At the LAK level, Li3Pb (Fm-3m) shows a DOS within ~0.4 eV of EF of 0.281 states/eV per atom.
At the PBE level, Ni substituting for Li in LiInO2 (I41/amd) (under +1.2% of biaxial strain in the (001) plane, 25% Ni) (remark: doubtful: the moment doesn't fit the electron count, so bands are partly filled on this k-mesh) shows a total spin magnetic moment of the cell of 1.244 μ_B and a maximum local spin moment of 1.142 μ_B.
At the HSE06 level, the (100) surface of Pb4SnSe5 (I4/mmm) (8.6 Å film) shows a VBM depth below vacuum of 4.7 eV.
According to r2SCAN, the (11-20) surface of SrCu2Ga (R-3m) (4.2 Å film) has a DOS within ~0.2 eV of EF of 0.826 states/eV per atom.
According to PBEsol, an AgAl₂Ti(110) slab (No. 123) (film thickness 10.2 Å) has a specific surface energy of 1.5 J/m^2.
According to PET-OMat-S (machine-learned potential), a neutral tantalum antisite on the zinc site (14-fold site) in Ta₄Zn₅ (No. 139) (tantalum-rich, 27 atoms/cell) has an energy of formation of 0.8 eV.
According to PBE, Cd₄SSe₂Te (No. 8) has a volume per atom of 30 A^3/atom.
At the revPBE level, B₄ScV (No. 47) shows a DOS within ~0.4 eV of EF of 0.238 states/eV per atom.
At the r2SCAN level, Sc3HfZr2FeTe2 (Pm) (remark: doubtful: it includes the strain energy of another functional's geometry) shows a mixing energy relative to Sc₃Zr₃FeTe₂ and Sc₃Hf₃FeTe₂ in the Amm2 structure of -13.34 meV per atom.
According to PBE, S₃Te₅ (No. 221) has a mass per unit volume of 5.682 g/cm3, an average nearest-neighbor distance ⟨dNN⟩ of 2.993 Å, a lattice constant a of 5.987 Å, a Te–neighbour distance averaged over the 6 closest atoms of 2.993 Å and a S–neighbour distance averaged over the 6 closest atoms of 2.993 Å.
According to PBEsol, an ordered Ca₂Si₀.₅Ge₀.₅(101) slab (No. 123) (film thickness 8.2 Å) has an electron affinity (EA) of 2.1 eV.
According to LDA, the (001) surface of CuSe2 (Pa-3) (9.1 Å film) has a DOS within ~0.2 eV of EF of 0.645 states/eV per atom.
At the r2SCAN level, a free-standing 2D crystal of FISr shows an electron affinity (EA) of 1.8 eV.
According to r2SCAN, an O₄TiW(100) slab (No. 119) (film thickness 3.9 Å) has a DOS within ~0.2 eV of EF of 0.364 states/eV per atom.
At the PET-OMAD-S (machine-learned potential) level, a neutral selenium antisite on the sulfur site (site 3 of 3) in Pb₆S₅Se (No. 10) (pure-element reservoirs, 24-atom supercell) shows an energy of formation of 0.0 eV.
According to MACE-MPA-0 (machine-learned potential), YScIn2N4 (R-3m) has a single-crystal elastic constant C44 of 64.97 GPa, a Hill-averaged Poisson ratio of 0.265, a speed of sound (longitudinal, polycrystalline) of 5.953 km/s, a vt (polycrystal) of 3.366 km/s and a Debye temperature from elastic constants of 473.3 K.
At the PET-OMAD-S+D3(BJ) (machine-learned potential) level, a rutile stannic oxide(110) slab (No. 136) (film thickness 10.1 Å) shows a specific surface energy of 1.5 J/m^2.
According to PBEsol, an AlAs₂Ga₃P₂(010) slab (No. 8) (film thickness 5.9 Å) has an average nearest-neighbor distance ⟨dNN⟩ of 2.370 Å, a slab thickness between the outermost nuclei of 4.481 Å and a minimum nearest-neighbour distance of 2.323 Å.
At the PBE level, an ordered Si₀.₅Ge₀.₅(001) slab (No. 15) (slab thickness 8.3 Å, H-passivated) shows an electron affinity (EA) of 3.5 eV.
According to rev-vdW-DF2, Si substituting for Sb in Ge2SbGaTe5 (P3m1) (1 in 4) has a lattice constant a of 4.168 Å, a c lattice constant of 16.76 Å, an average bond length at the dopant site (6 nearest neighbors) of 2.953 Å and a volume change per atom of -1.305 %.
At the r2SCAN level, a neutral vacant nitrogen site (next to 1 Ga) in AlGaN₆Sr₆ (No. 174) (28-atom supercell) shows a mean radial shift ⟨Δr⟩ of the defect's first neighbours (negative if inward) of -0.079 Å and a maximum host-atom displacement of 0.275 Å.
According to PBE, the (100) surface of tetragonal InTe (I4/mcm) (4.3 Å film) has an electron affinity (EA) of 4.3 eV.
According to HSEsol, ordered Sc₀.₅Al₀.₅N (No. 123) has a theoretical smallest direct gap of 1.730 eV.
At the r2SCAN level, an arsenic substitutional on silicon in MoNiSi (No. 216) (1-in-8 replacement) shows a DOS within ~0.4 eV of EF of 0.620 states/eV per atom, a spin polarization around the Fermi energy of 33.21 %, a total spin magnetic moment of the cell of 15.02 μ_B and a maximum local spin moment of 1.472 μ_B.